- HfTaSi2 in R-3m, -2% uniaxial strain along [11-20]: LDA (VWN) electronic density of states near the Fermi level (within about 0.2 eV) 0.539 states/eV per atom, mean carrier speed at the Fermi energy 4.642 10⁵ m/s
- tetragonal Ta₂V₂TiC₅ in I4/mmm: LAK electronic density of states near the Fermi level (within about 0.2 eV) 0.471 states/eV per atom